Calculated properties

Formula  Symmetry  Case  Theory  Four-phonon contribution to the total scattering rate of heat-carrying phonons at 300 K (BTE, r2SCAN) [%]  MFP below which phonons contribute 50% of κ_lat at 300 K (r²SCAN, BTE) [nm]
AlEr2Te  Cmcm, No. 63  temperature: 300  DFT (r2SCAN)  9.3  38.2
yttrium platinum bismuthide  F-43m, No. 216  temperature: 300  r2SCAN+rVV10  6.3  55.7